Calculated properties

We ran r2SCAN on IrC4N2H4Br2 (space group Cmmm) (remark: doubtful: a missing or small moment may come from starting with too little spin, or none) and found that its density of states within about 0.4 eV of the Fermi energy is 0.235 states/eV per atom.
When PuSi (space group Fm-3m) is calculated with HSE06 (remark: not the ground state), the max. atomic spin moment m_s is 4.813 Bohr magnetons and the relative energy E_rel (reference: Pnma structure) is 787.6 meV atom⁻¹.
We ran PBEsol on CrPt7 (space group I4/mmm) (+1.5% uniaxial strain along [001]) (remark: doubtful) and found that its magnetic moment per atom is 0.30 μ_B/atom.
We ran r2SCAN on monoclinic Sn2SiSe3S (space group Cc) (remark: doubtful) and found that its CBM effective mass is 0.54 mₑ.
We ran LDA on tetragonal Ni3Pt4Cr (space group I4/mmm) (-1.2% uniaxial strain along [001]) and found that its cell volume per atom is 12.6 Å3/atom.
When monoclinic ZnMgTe2 (space group Pm) is calculated with r2SCAN, the hole eff. mass (directional harmonic avg.) is 0.399 mₑ.
We ran PBEsol on tetragonal CuNiCo (space group I4mm) and found that its density of states within about 0.2 eV of the Fermi energy is 0.916 states/eV per atom, its mean Fermi velocity ⟨v_F⟩ is 3.118 10⁵ m/s, its spin polarisation near the Fermi level is -62.98 %, its max. atomic spin moment m_s is 1.614 Bohr magnetons and its relative energy E_rel (reference: P4/nmm structure) is 53.50 meV atom⁻¹.
When monoclinic HfS2Br2 (space group C2/m) (+4.5% biaxial strain in the (001) plane, other dimensions held) is calculated with rev-vdW-DF2, the average in-plane stress (tensile positive) is 3.491 GPa.
When Pd3In (space group Fm-3m) is calculated with r2SCAN, the calculated energy band gap is 0.00 eV.
When BaAuZn2Ga (space group I4mm) is calculated with HSE06, the cell volume per atom is 22.8 Å3/atom.
When hexagonal PtCaO3 (space group P6_3mc) is calculated with PBEsol, the formation energy per atom is -1.48 eV/atom.
We ran r2SCAN on Zn3SnHg2S6 (space group P1) (-1.2% uniaxial strain along [100]) and found that its cell volume per atom is 23.4 Å3/atom.
We ran PET-OMat-S (machine-learned potential) on SrPtAs2 (space group Cmcm) (remark: without LO-TO splitting) and found that its highest optical phonon frequency at Γ is 232 cm^-1.
We ran PBEsol on Pb4Se3Te (space group Cm) (remark: doubtful: the cells may differ in a second way, such as a distortion that only some of them made, so their differences needn't come from the stated change) and found that its unit-cell parameter a is 8.771 Å, its lattice parameter b is 12.37 Å, its unit-cell parameter c is 6.208 Å, its calculated density is 8.311 g/cm³ and its mean distance to the closest neighbouring atom is 3.020 Å.
We ran HSE06 on orthorhombic Nb2ScLaSi2 (space group Ima2) and found that its density of states within about 0.4 eV of the Fermi energy is 0.537 states/eV per atom.
When tetragonal ZnMn6GeN2 (space group P4/mmm) is calculated with MS1 (remark: doubtful: the cell isn't fully relaxed), the density of states within about 0.2 eV of the Fermi energy is 0.555 states/eV per atom, the spin polarisation near the Fermi level is -5.06 % and the max. atomic spin moment m_s is 3.362 Bohr magnetons.